Simulation summary

- monoclinic hafnium(IV) oxide (No. 14), strontium dopant on a hafnium site adjacent to a titanium dopant on a hafnium site, charge -1, spin 1/2, about C1 symmetry, nucleus: O with 1 O at 2.12 Å and 3 Hf at 2.13 to 2.20 Å, with the most spin: r²SCAN on HSE06 geometries (remark: this charge is never the stable one) oxygen-17 quadrupole coupling constant (QCC) -8.15 MHz, site spin magnetisation (Voronoi-cell integration) 0.558 electrons
- rutile germanium(IV) oxide, scandium dopant on a germanium site, charge 0, spin 1/2, about Cs symmetry, nucleus: O with 3 Ge at 1.87 to 1.92 Å, 2.55 Å from the atom with the most spin, mean of 2 alike: r²SCAN on HSE06 geometries oxygen-17 quadrupole coupling constant (QCC) 7.11 MHz, site spin magnetisation (Voronoi-cell integration) 0.040 electrons